DFT results

PBE0-D3(BJ) predicts that gaseous PI2 has a magnitude of the dipole moment of 0.02 D, a highest occupied molecular orbital eigenvalue, ε_HOMO of -6.47 eV, a calculated HOMO-LUMO separation of 3.00 eV, a ZPE of 4.8 kJ/mol, a standard entropy S° at 298 K of 325 J/(mol K) and a harmonic frequency of the strongest IR band of 362 cm^-1.

PBE0-D3(BJ) predicts that gaseous TiCp2(NEtMe)2 has a magnitude of the dipole moment of 0.24 D, a highest occupied molecular orbital eigenvalue, ε_HOMO of -5.12 eV, a calculated HOMO-LUMO separation of 4.04 eV, a ZPE of 1030.2 kJ/mol, a standard entropy S° at 298 K of 594 J/(mol K) and a harmonic frequency of the strongest IR band of 823 cm^-1.

scalar-relativistic r2SCAN predicts that a pair of neutral Cu and La atoms in vacuum (lowest electronic state found, positive if the La end is positive) has a dipole moment with the atoms 0.7 Å apart of 1.59 D, a dipole moment with the atoms 0.8 Å apart of 2.13 D, a dipole moment with the atoms 0.9 Å apart of 2.94 D, a dipole moment with the atoms 1 Å apart of 4.06 D, a dipole moment with the atoms 1.1 Å apart of 5.06 D and a dipole moment with the atoms 1.2 Å apart of 5.75 D.

ωB97M-V without VV10//ωB97X-D3(BJ) gives gaseous CoCl(CO) (name: carbonylchlorocobalt) a net dipole moment of 4.01 D.

PBE0-D3(BJ) gives gaseous ZnH(iPr) a magnitude of the dipole moment of 0.57 D, a highest occupied molecular orbital eigenvalue, ε_HOMO of -6.77 eV, a calculated HOMO-LUMO separation of 6.29 eV, a ZPE of 259.5 kJ/mol, a standard entropy S° at 298 K of 327 J/(mol K) and a harmonic frequency of the strongest IR band of 1916 cm^-1.

scalar-relativistic r2SCAN predicts that an isolated pair of neutral Sc and Co atoms (lowest electronic state found, positive if the Co end is positive) has a dipole moment with the atoms 1.1 Å apart of -3.53 D, a dipole moment with the atoms 1.2 Å apart of -3.37 D, a dipole moment with the atoms 1.3 Å apart of -3.17 D, a dipole moment with the atoms 1.4 Å apart of -2.97 D, a dipole moment with the atoms 1.5 Å apart of -2.87 D and a dipole moment with the atoms 1.6 Å apart of -2.83 D.

scalar-relativistic r2SCAN gives an isolated pair of neutral Be and Mo atoms (lowest electronic state found, positive if the Mo end is positive) a dipole moment with the atoms 0.1 Å apart of 0.87 D, a dipole moment with the atoms 0.125 Å apart of 0.83 D, a dipole moment with the atoms 0.15 Å apart of 0.80 D, a dipole moment with the atoms 0.2 Å apart of 0.81 D, a dipole moment with the atoms 0.25 Å apart of 0.90 D and a dipole moment with the atoms 0.3 Å apart of 0.89 D.

scalar-relativistic r2SCAN predicts that a pair of neutral He and Cu atoms in vacuum (lowest electronic state found, positive if the Cu end is positive) has a dipole moment with the atoms 0.25 Å apart of -0.70 D, a dipole moment with the atoms 0.3 Å apart of -0.77 D, a dipole moment with the atoms 0.35 Å apart of -0.84 D, a dipole moment with the atoms 0.4 Å apart of -0.91 D, a dipole moment with the atoms 0.45 Å apart of -0.99 D and a dipole moment with the atoms 0.5 Å apart of -1.10 D.